According to r2SCAN+rVV10, the band of the skeletal bend at C bonded to two C and O (mixed with the rock of CH3 bonded to C; C-C stretch of CH bonded to two C; the highest in wavenumber of 4 such; 2 modes per cell) at the reacting site after the step Si-H* + Ir(acac)3 → Si-Ir(acac)2* + Hacac on H/Si(100)-(2×1) at 1 ML coverage (one H on each dimerized Si) (1.2 nm² surface cell) (remark: not checked against measurements; the product may have lower forms) has an out-of-plane IR intensity per cell of 0.0 km/mol. At the r2SCAN+rVV10 level, Sr single atom + V_S(top) + V_S(bottom), nearest pair, in free-standing 1T-TiS2 monolayer (as-landed position, N_sheet = 46 with PBC) shows an adatom-side work function of 5.45 eV. At the DD-PBE0 on HSE06 geometries level, a chromium substitutional on hafnium in hafnium zirconate (Pc, no. 7) (polar orthorhombic phase, Hf and Zr in alternate (001) planes, charge -1, spin 3/2, about C1 symmetry, nucleus: O with 1 Cr at 2.10 Å, 2 Zr at 2.13 to 2.30 Å and 1 Hf at 2.24 Å, 2.1 Å from the atom with the most spin) shows an a_iso(¹⁷O) of 2.35 MHz, an axial component of the ¹⁷O hyperfine tensor, (A∥ − A_iso)/2 of 0.95 MHz and an integrated spin magnetization in the atom's Voronoi volume of 0.007 electrons. According to GGA-PBEsol, migration of the argon interstitial in cubic boron nitride (path: the lowest for long-range travel, charge 0) (remark: not checked against measurements) has a migration energy ΔEm of 1.12 eV. According to HSE06 on r2SCAN geometries, an O atom (bonded to 3 In at 2.07 to 2.19 Å) in amorphous oxide of In and Ga in the atomic ratio 3:1 (quenched, defect-free, sample ID 8) (remark: such values missed their lab check; a learned potential made the glass) has a ¹⁷O quadrupolar coupling constant C_Q of 5.11 MHz. At the HSE06 ΔSCF on r2SCAN+rVV10 geometries level, an F atom (bonded to Mo, and to Hf of the surface; one of 3 alike) of intact adsorbed MoF6 on HfO2 (amorphous, 6.7 surface F per nm²) (areal coverage of 0.84 per square nanometer) (remark: its lab check passed, but had no case like this; one small patch, and a learned potential made the glass; the surface is metastable, as it has a lower form; a bond of the surface opens) shows a F 1s core-level binding energy (CLBE, from the surface's pre-adsorption vacuum level, aligned to one measured peak) of 690.65 eV. According to DD-r2SCAN, a carbon substitutional on arsenic adjacent to a missing arsenic atom in cubic gallium monoarsenide (net magnetization 1 μB (q = -1), 0 μB (q = -2)) (remark: one charge is never the lowest (negative U); the pair isn't bound at some charges; such values missed their lab check) has a lattice relaxation energy in charge state -1, starting from the relaxed structure of charge state -2 of 0.71 eV and a lattice relaxation energy in charge state -2, starting from the relaxed structure of charge state -1 of 0.42 eV. According to optB88-vdW//rev-vdW-DF2, the reaction Ti(CH3)2Cp2* → Ti(CH3)Cp2* + CH3* on Si-terminated C54-TiSi2(111) precovered with 7.7 CH3 per nm² (1.82 nm² cell) (remark: the same calculation in rev-vdW-DF2 missed its lab check on clean surfaces' barriers; the surface itself rearranges) has an activation barrier relative to the adsorbed reactant of 1.19 eV, an energy of the activated complex relative to the reactant in the gas phase of 0.38 eV and a difference in gas-referenced transition-state energy between the covered and clean surfaces (covered − clean) of 1.00 eV. According to PBEsol on HSE06 geometries, a beryllium substitutional on gallium adjacent to a calcium substitutional on gallium in wurtzite gallium mononitride (charge -1, spin 1/2, about C1 symmetry, nucleus: Be with 4 N at 1.79 to 1.81 Å, part of the defect, 1.8 Å from the atom with the most spin) has an A_iso(⁹Be) of 3.22 MHz, a ⁹Be anisotropic hyperfine parameter b (A∥ = a + 2b) of -0.68 MHz, a ⁹Be quadrupole coupling constant of 0.28 MHz and an integrated spin magnetization in the atom's Voronoi volume of -0.002 electrons. At the GGA-PBEsol level, the band of the antisymmetric Zn-O stretch of O bonded to Al and two Zn (one mode per cell) at the reacting site after the step AlMe2* → AlMe* + Me* (earlier: AlMe3 monomer dissociates at its bond to Me) on clean a-InGaZnO4 (1.2 nm² surface cell) (remark: not checked against measurements; one small patch, and a learned potential made the glass; the product may have lower forms) shows an out-of-plane IR intensity per cell of 1.7 km/mol. According to optB88-vdW//rev-vdW-DF2, the reaction WOCl4* + Si* → WOCl3* + SiCl* on Si-terminated tetragonal WSi2(112) precovered with 12.1 O per nm² (supercell area of 1.24 nm²) (remark: this method puts whole depositions too far uphill; the surface itself rearranges; it may split as it lands; the layer rearranges into a higher form than its reference, and a lower one may exist; an adsorbed state may be short-lived; may include a further rebuilding of the surface) has a ΔE of reaction with adsorbates at infinite separation of 1.33 eV. At the HSE level, a carbon substitutional on oxygen adjacent to a niobium substitutional on zirconium in monoclinic zirconium(IV) oxide (charge 0, spin 1/2, on the O site with 4 Zr at a mean 2.21 Å, about C1 symmetry, nucleus: Zr with 6 O at 2.04 to 2.32 Å and 1 C at 2.27 Å, 2.27 Å from the atom with the most spin) (remark: not checked against measurements; this charge is never the stable one) shows a ⁹¹Zr quadrupole coupling constant CQ of -26.8 MHz and a quadrupole asymmetry parameter of 0.13. According to HSE06 ΔSCF on r2SCAN+rVV10 geometries, a surface O atom (bonded to Zn, and to In of the adsorbate; 0.7 Å above the adsorbate-free surface's top heavy atom) beside the adsorbed product of the step O-H* + In(NMe2)3 → O-In(NMe2)2* + HNMe2 on hydroxylated wurtzite ZnO(0001), with 5.6 bridging OH per nm² (coverage 0.92 per nm²) (remark: its lab check passed, but had no case like this; the slab has an unscreened polarization field; the slab's own field lowers the top's lines by roughly 0.2 eV against the substrate's; the product may have lower forms) has an O 1s core-level binding energy (CLBE, from the surface's pre-adsorption vacuum level, aligned to one measured peak) of 531.43 eV and an EB(O 1s) − EB(substrate O 1s) of -1.68 eV. At the GGA-PBEsol level, the band of the symmetric Si-C stretch of CH3 bonded to Si (mixed with the symmetric Si-O stretch of O bonded to two Si; one mode per cell) at the reacting site before the step O-SiMe3* + AlCl3 → O-AlCl2* + SiMe3Cl (earlier: SiMe3(NMe2) binds at O-H and loses NMe2 as HNMe2) on α-cristobalite SiO2(101) with 4.9 single silanols per nm² (1.6 nm² cell) (remark: not checked against measurements; less sure, as it couples to atoms that were held) shows an out-of-plane IR intensity per cell of 5.2 km/mol. According to r²SCAN, an O atom (of a hydroxyl; neighbours Ga at 1.93 Å (which has 4 O), Ga at 1.95 Å (4 O); H at 0.973 Å; 0.97 Å from the defect) at an O vacancy with two H 3.4 and 5.8 Å away (charge +2; as one H on metal and a hydroxyl; the missing O was bonded to 2 Ga and 1 Zn; the metals nearest to the vacant site are Ga at 1.7 Å, Ga at 2.0 Å, Zn at 2.2 Å, Ga at 3.3 Å and Zn at 3.4 Å) in amorphous oxide of Ga and Zn in the atomic ratio 2:1 (remark: such values missed their lab check; a learned potential made the glass; includes a lasting rearrangement of the glass) has a ¹⁷O quadrupolar coupling constant C_Q of 7.15 MHz and a η (EFG) of 0.77. According to r2SCAN+rVV10, GaN, layered hexagonal, buckling suppressed by constraint, cation-site dopants Li (4.17%) and Si (8.33%) (stress-free, Ga42Si4Li2N48 SQS supercell, one configuration) has an ECN of N of 3.6 and a mean bond length around N of 1.923 angstrom. According to ωB97X-D3(BJ), the gas-phase addition Nb((CH3)3CN)(N(CH3)2)3 + BH3 → NbH(BH2NC(CH3)3)(N(CH3)2)3 (remark: a species has a lower, rearranged form) has a S(products) − S(reactants) at 298 K and 1 bar of -175.2 J/(mol K) and a zero-point energy correction to the reaction enthalpy of 18.5 kJ/mol. At the r²SCAN level, an O vacancy with added N near the interface of monoclinic HfO2(001) on amorphous SiO2 (1.5 Å from interface 1 in m-HfO2) (remark: one site in one model; the defect moves or rebonds away from this site; includes a wider rearrangement of the stack; the same calculation in HSE06 missed its lab check) shows a (+3/+2) charge transition level above the VBM of monoclinic HfO2 of 0.41 eV. At the DD-PBE0 on HSE06 geometries level, an iron substitutional on aluminum in wurtzite aluminium nitride (P6_3mc, no. 186) (charge +1, spin 2, about C3v symmetry, nucleus: Al with 4 N at 1.87 to 1.90 Å, 3.14 Å from the atom with the most spin, mean of 6 alike) (remark: the isotropic part lacks core polarization) shows an isotropic component of the aluminum-27 hyperfine interaction of 4.21 MHz and a ²⁷Al dipolar hyperfine coupling b (A∥ = a_iso + 2b) of 0.86 MHz. According to r²SCAN, a Ga atom (neighbours O at 1.82, 1.89 and 1.91 Å; H at 1.57 Å; nearest metal In at 2.96 Å; 1.57 Å from the defect) at an O vacancy holding one H (charge -1; as H on metal; the missing O was bonded to 2 In, 1 Ga and 1 Zn; nearest metals In at 2.1 Å, Zn at 2.1 Å, Ga at 2.3 Å, In at 2.9 Å and Ga at 3.4 Å) in amorphous multicomponent oxide with In, Ga and Zn cations in a mole ratio of 2:3:1 (remark: such values missed their lab check; a learned potential made the glass; it may ionize in a larger cell; metals trap two of the electrons, and in HSE06 such forms are almost never as stable as charge +1) has a gallium-71 quadrupolar coupling C_Q of 23.4 MHz and a η (EFG) of 0.62. At the harmonic transition-state theory on RPBE//rev-vdW-DF2 level, the reaction RhF3* → RhF2* + F* on Al/Rh-terminated RhAl(110) precovered with 3.0 Cl per nm² (1.01 nm² cell) (remark: the saddle has no imaginary mode on a rigid slab; the saddle is mainly another motion than the bond's breaking; further bonds break past the saddle) shows a log₁₀ of the forward rate constant kf (s⁻¹) at 200 °C of 11.5, a log₁₀ of the forward rate constant kf (s⁻¹) at 300 °C of 12.0, a log₁₀ of the forward rate constant kf (s⁻¹) at 400 °C of 12.3 and a log10 of the reverse rate constant in s⁻¹ at 300 °C, per site at unit coverages of 7.1. According to PBEsol ΔSCF on r2SCAN+rVV10 geometries, an I atom (bonded to Si, and to Si and Co of the surface; one of 2 alike) of intact adsorbed SiI4 on bare CoSi2(111) slab whose topmost trilayer is Si–Co–Si (areal coverage of 0.91 per square nanometer) (remark: its lab check passed, but had no case like this; at best metastable, as a reacted form is lower) has an I 3d5/2 BE (vs. EF, one-point calibration to experiment) of 619.81 eV. At the r2SCAN with a full core hole level, an O atom (of a hydroxyl; neighbours Ga at 1.89 Å (which has 4 O), In at 2.33 Å (6 O), In at 2.35 Å (6 O); H at 1.003 Å; 1.0 Å from the defect) at interstitial H (charge +1; as a hydroxyl; nearest metals Ga at 2.3 Å, In at 2.4 Å, Ga at 2.6 Å, In at 3.0 Å and In at 3.4 Å) in amorphous oxide of In and Ga in the atomic ratio 2:1 (spectral broadening 1 eV, measured ZnO peak used as the energy calibration standard) (remark: such values missed their lab check; a learned potential made the glass) shows a leading-edge position of the O K-edge XAS at σ_abs = 0.25 Mb of 533.77 eV, an E_centroid (O K-edge XAS, 528–548 eV) of 539.73 eV, an O K-edge XANES peak energy (peak 1 of 4) of 535.6 eV, a photon energy of O K-edge absorption peak 2 of 4 of 537.6 eV, an oxygen K-edge NEXAFS peak position (3rd peak out of 4) of 540.4 eV and an energy of the 4th of 4 peaks in the oxygen K-edge X-ray absorption spectrum of 544.6 eV. According to LAK with a full core hole on r2SCAN geometries, an O atom (neighbours Ga at 1.92 Å (which has 5 O), In at 2.08 Å (5 O), In at 2.10 Å (5 O)) in amorphous In-Ga oxide (In:Ga = 1:1) (defect-free, quenched sample 6, 1 eV broadening, energy scale calibrated to ZnO's measured peak) (remark: such values missed their lab check; a learned potential made the glass) has a leading-edge position of the O K-edge XAS at σ_abs = 0.25 Mb of 531.37 eV, an E_centroid (O K-edge XAS, 528–548 eV) of 538.55 eV, an O K-edge XANES peak energy (peak 1 of 3) of 533.0 eV, a photon energy of O K-edge absorption peak 2 of 3 of 539.7 eV and an oxygen K-edge NEXAFS peak position (3rd peak out of 3) of 543.4 eV. According to HSE, an O vacancy near the SiO2/Si0.75Ge0.25(110) interface, with Si0.75Ge0.25 strained to Si (2-coordinated site (all Si) in amorphous SiO2, 5.1 Å away from interface 1) (remark: one site in one model; shallow levels aren't counted) has a stable charge state for EF from EV to EC in Si0.75Ge0.25 of 0.00 e. At the r²SCAN level, an In atom (bonded to 6 O; to 5 O without the defect; 2.85 Å from the defect) at interstitial H (charge +1; as a hydroxyl; nearest metals Zn at 2.3 Å, Zn at 2.5 Å, In at 2.6 Å, In at 2.8 Å and In at 2.8 Å) in amorphous In-Ga-Zn oxide (In:Ga:Zn = 3:1:1) (remark: such values missed their lab check, which had only other elements; a learned potential made the glass; includes a lasting rearrangement of the glass) shows a ¹¹⁵In nuclear quadrupole coupling constant (C_Q) of 235 MHz and a η (EFG) of 0.46. At the r²SCAN level, N on O's site in rutile GeO2 (P42/mnm) (net spin 1 μB at charge +2 and 0 μB at charge +1, in a metastable form at charge +2) (remark: one charge is never the lowest (negative U); one charge would lose its carrier to a band; from an extrapolated curve; such values missed their lab check) shows a lattice relaxation energy in charge state +2, starting from the relaxed structure of charge state +1 of 1.26 eV and a HR factor, q = +2, starting at the q = +1 geometry of 30. At the DD-r2SCAN level, C on O's site in MgO (Fm-3m) (net spin 0 μB at charge +4 and 1 μB at charge +3) (remark: it has rearranged away from the named sites; one charge is never the lowest (negative U); an unsure charge correction; the carrier changes its orbital on the way; such barriers missed their lab check, and real ones can be far lower) shows a ΔEb for e⁻ capture (Marcus), initial charge state +4 of 0.71 eV, a classical hole-capture energy barrier from the crossing of the configuration-coordinate curves, initial charge +3 of 0.17 eV and a Marcus barrier for hole capture in charge state +3 of 0.02 eV. According to rev-vdW-DF2, the reaction Al(Me-amd)* → Al* + Me-amd* on Al/Cu-terminated η2-CuAl(001) (axes b < c < a) (Me-amd: N,N'-dimethylacetamidinate) (remark: this method missed its lab check; the barrier may be far too high, as the path may not begin at the reactant's lowest pose; DFT didn't follow the whole path) has an activation barrier relative to the adsorbed reactant of 0.49 eV. According to ωB97X-D3(BJ), the vapor-phase conversion of Sn(CH3)4 and GeH4 into SnH(CH3)3 and GeH3CH3 by exchange of ligands has a S(products) − S(reactants) at 298 K and 1 bar of 20.3 J/(mol K) and a zero-point energy correction to the reaction enthalpy of 2.5 kJ/mol. According to HSE06 on r2SCAN geometries, Se-doped SiGe (F-43m, 3.7×10²⁰ cm⁻³, 1.56% of Ge sites substituted) (long-range-ordered alloy, regularly spaced neutral dopants, constrained to the pristine r2SCAN cell, no SO coupling) (remark: not checked against measurements; its carriers are neither clearly free nor bound) has a doped-to-undoped conduction band velocity ratio at the filling level for one electron per dopant, corrected for supercell band folding of 0.96, a Bloch character of the unfolded conduction band at the filling level for one electron per dopant atom of 73 %, a Se character of the conduction band at the Fermi level corresponding to one electron per dopant of 2.3 % and a wavefunction weight of the undoped conduction band on the replaced atom, at the nominal Fermi level for one electron per impurity atom of 0.8 %. According to RPBE//r2SCAN+rVV10, the reaction 1/2 O2(g) → O(surface) on Ge(100)-(2×1), with one H on each dimer atom, after adsorbing 18.8 O per nm² (1.28 nm² cell) (remark: r2SCAN+rVV10 missed its lab check on metals; a rebuilt layer, which a real surface needn't reach) has an integral reaction energy at this coverage, averaged from zero coverage of -2.28 eV and a mean energy change of the reaction on going from 12.5 nm⁻² to this coverage of -2.13 eV.